Calculated properties

[HSE06+SOC] AgCuHgSnS4 (I-4), Mn substituting for Cu, 1 in 8: total spin moment per cell = 5.998 μ_B, maximum local spin moment = 4.433 μ_B, maximum on-site orbital magnetic moment (absolute value) = 0.000 μ_B
[DFT (r2SCAN)] Al3FeSi2 (#60), Al-site Ga (Ga_{Al}) (10-fold site), 1-in-12 replacement: a = 6.025 Å, length of lattice vector b = 6.034 Å, lattice parameter c = 9.401 Å, mean distance between the dopant and its 10 nearest neighbours = 2.620 Å, change in average atomic volume = 0.155 %
[hybrid DFT (HSE06)] LiHfPtAl (F-43m), neutral Pt vacancy, 32-atom cell: theoretical largest energy gap near the Fermi level = 1.008 eV, theoretical occupied-unoccupied gap = 1.008 eV
[r2SCAN+D3(BJ)] Hf3S2SeTe3 (#157), neutral antisite Se on the Te sublattice (Se_{Te}), 27-site supercell, all Δμ = 0 relative to the elemental phases: formation enthalpy = -0.86 eV
[PET-MAD-S 1.6 (machine-learned potential)] ordered Hf0.75Zr0.25C (#123), neutral Zr monovacancy (V_{Zr}), 32-site supercell, all Δμ = 0 relative to the elemental phases: formation enthalpy = 9.15 eV
[MACE-MPA-0 (machine-learned potential)] AlIn3Sc4N8 (#160): elastic stiffness constant C44 = 97.33 GPa, Hill-averaged Poisson ratio = 0.256
[DFT (PBEsol)] ZnInGa (C2/m), (001) surface, 11.9 Å film: γ_surf = 0.80 J/m2
[MACE-MPA-0 (machine-learned potential)] (100) silver(II) sulphate surface (#82), 5.9 Å thick layer: γ_surf = 0.01 J/m2
[hybrid DFT (HSE06)] HfNb3WC5 (R3m), Zr substituting for Hf, 1 in 4 (remark: doubtful: the cells may differ in a second way, such as a distortion that only some of them made, so their differences needn't come from the stated change): energy of substitution = 0.02 eV
[DD-r2SCANH] BiLiF4 (#88), F-site O (O_{F}), 1-in-16 replacement: theoretical occupied-unoccupied gap = 3.925 eV, total spin moment per cell = 1 μ_B, maximum local spin moment = 0.542 μ_B
[HISS] Zn8ScMg3 (#156), neutral Mg monovacancy (V_{Mg}) (next to 4 Mg and 12 Zn), calculated in a cell of 36 atoms: near-Fermi-level density of states (DOS, window half-width ≈ 0.4 eV) = 0.287 states/eV per atom
[DFT (LDA)] famatinite Cu3SbS4 (I-42m), Na substituting for Cu (site 1 of 2), 1 in 12 (remark: doubtful: it includes the strain energy of another functional's geometry): energy of substitution = -0.90 eV
[WC] NbRu2Al (Fm-3m): near-Fermi-level density of states (DOS, window half-width ≈ 0.4 eV) = 0.126 states/eV per atom
[hybrid DFT (HSE06)] Al2Pt4LaMg (#166), Al-site Cd (Cd_{Al}), 1-in-8 replacement: near-Fermi-level density of states (DOS, window half-width ≈ 0.4 eV) = 0.333 states/eV per atom
[DFT (PBEsol)] Li2NiCuO4 (P2/m), neutral O vacancy (3-fold site), 32-atom cell, from the pure elements: formation enthalpy = 2.21 eV
[hybrid DFT (HSE06)] HgMg2S3 (#43): enthalpy of formation = -1.13 eV/atom
[DFT (PBEsol)] Sn2AgAuCo (#156): V/N = 18.6 Å3/atom
[DFT (PBEsol)] (100) GaAg2SrSi surface (#107), 8.9 Å thick layer: γ_surf = 0.99 J/m2
[DFT (r2SCAN)] WInO4 (Cmmm): enthalpy of formation = -1.99 eV/atom
[DFT (PBEsol)] SnTaSc2Ba4O12 (#139): enthalpy of formation = -2.94 eV/atom
[hybrid DFT (HSE06)] RuIr6Ni (P4/mmm), neutral Ir-on-Ni antisite, 32-atom cell, from the pure elements (remark: doubtful: it includes the strain energy of another functional's geometry): formation enthalpy = -0.64 eV
[DFT (LDA)] VHfS2Se2 (#8), ultrathin sheet, 2 monolayers: near-Fermi-level density of states (DOS, window half-width ≈ 0.2 eV) = 0.567 states/eV per atom, spin polarisation in the vicinity of the Fermi level = 77.35 %, maximum local spin moment = 1.048 μ_B
[DFT (r2SCAN)] (100) IrUSi3 surface (#107), 4.1 Å thick layer (remark: doubtful): γ_surf = 1.47 J/m2
[r2SCAN+SOC] (110) Ag2Au6Ge surface (#65), 13.8 Å thick layer: near-Fermi-level density of states (DOS, window half-width ≈ 0.2 eV) = 0.355 states/eV per atom